First-principles data

r2SCAN+rVV10 predicts that SnNb₇S₁₆ (Pmma, orthorhombic) has a total magnetic moment per atom of 0.0 Bohr magnetons per atom. optB86b-vdW predicts that Ga4Sb3Se4 (P312) has a total magnetic moment per atom of 0.0 Bohr magnetons per atom. r2SCAN+rVV10 gives anti-Ruddlesden–Popper Ca₄As₂O (I4/mmm, tetragonal) a total magnetic moment per atom of 0.0 Bohr magnetons per atom. HSE06 predicts that thorium orthogermanate (P2₁/c, monoclinic) has a total magnetic moment per atom of 0.0 Bohr magnetons per atom. r2SCAN gives Re₅CoN₂ (Pmm2, orthorhombic) a total magnetic moment per atom of 0.0 Bohr magnetons per atom. r2SCAN predicts that Fe9Zn (R-3m) has a total magnetic moment per atom of 2.3 Bohr magnetons per atom. r2SCAN gives Al₂HfO₅ (P2/m, monoclinic) a total magnetic moment per atom of 0.0 Bohr magnetons per atom. r2SCAN gives RbHf₃TiN₅ (R3̄m, rhombohedral) a total magnetic moment per atom of 0.0 Bohr magnetons per atom. r2SCAN+rVV10 gives CsTaWN4 (R-3m) a total magnetic moment per atom of 0.0 Bohr magnetons per atom. PBEsol predicts that W₂OsN (P6̄m2, hexagonal) has a total magnetic moment per atom of 0.0 Bohr magnetons per atom. r2SCAN predicts that Pd₂AlBi (P4/nmm, tetragonal) has a total magnetic moment per atom of 0.0 Bohr magnetons per atom. r2SCAN gives La₃ThNi₄ (P3m1, trigonal) a total magnetic moment per atom of 0.0 Bohr magnetons per atom.